{"formula": "Y3Sc2SiTe5", "sg": "C2/m", "xc": "DFT (LDA)", "mean density of states in a window of roughly ±0.4 eV centred on EF [states/eV per atom]": 0.314}
{"formula": "In5AlN4Sb2", "sg": "P3m1", "xc": "hybrid DFT (HSE06)", "mean density of states in a window of roughly ±0.4 eV centred on EF [states/eV per atom]": 0.207}
{"formula": "Se7Sr3V2", "sg": "I4/mmm", "case": "P = 3 GPa", "xc": "DFT (r2SCAN)", "mean density of states in a window of roughly ±0.4 eV centred on EF [states/eV per atom]": 0.558, "spin polarization P close to the Fermi level [%]": 70.10, "maximum spin magnetic moment on a single atom [μB]": 1.423}
{"formula": "CuIO6Sr", "sg": "P-31c", "case": "-2% biaxial strain parallel to (0001)", "xc": "DFT (r2SCAN)", "remark": "doubtful: the average over energy may be far from the value at the Fermi level itself, and can even change the other way", "mean density of states in a window of roughly ±0.4 eV centred on EF [states/eV per atom]": 0.554}
{"formula": "CaO6SeTi", "sg": "P-31m", "xc": "DFT-PBEsol", "mean density of states in a window of roughly ±0.4 eV centred on EF [states/eV per atom]": 0.510, "spin polarization P close to the Fermi level [%]": -30.52, "maximum spin magnetic moment on a single atom [μB]": 0.161, "ΔE relative to the P312 configuration [meV/atom]": 222.0}
{"formula": "AlIrO4", "sg": "Cmmm", "xc": "HSEsol", "mean density of states in a window of roughly ±0.4 eV centred on EF [states/eV per atom]": 0.284}
{"formula": "CoGaHf4", "sg": "P4/mcc", "xc": "HISS+SOC", "mean density of states in a window of roughly ±0.4 eV centred on EF [states/eV per atom]": 0.816}
{"formula": "AuBaGa", "sg": "Pnma", "xc": "MS-PBEl", "mean density of states in a window of roughly ±0.4 eV centred on EF [states/eV per atom]": 0.510}
{"formula": "C4N5Se3", "sg": "P-1", "case": "at 4.5 GPa", "xc": "r2SCAN+D3(BJ)", "mean density of states in a window of roughly ±0.4 eV centred on EF [states/eV per atom]": 0.149}
{"formula": "Zn2SbFe3O8", "sg": "R-3m", "xc": "DFT (r2SCAN)", "mean density of states in a window of roughly ±0.4 eV centred on EF [states/eV per atom]": 0.268, "spin polarization P close to the Fermi level [%]": -98.82, "isotropic shear modulus μ (Hill approximation) [GPa]": 55.21, "Hill Young's modulus EH [GPa]": 149.1, "elastic modulus C11 [GPa]": 230.2, "elastic modulus C12 [GPa]": 141.9}
{"formula": "Ir2O7P2", "sg": "Fd-3m", "xc": "DFT (r2SCAN)", "mean density of states in a window of roughly ±0.4 eV centred on EF [states/eV per atom]": 0.327}
{"formula": "Ag2Au9Cu", "sg": "Cmmm", "case": "P = 8 GPa", "xc": "r2SCAN+SOC", "mean density of states in a window of roughly ±0.4 eV centred on EF [states/eV per atom]": 0.261}